Calculated properties

We ran r2SCAN meta-GGA on Tl3Mg (space group No. 194) (remark: doubtful) and found that its density of states within about 0.2 eV of the Fermi level is 0.428 states/eV per atom.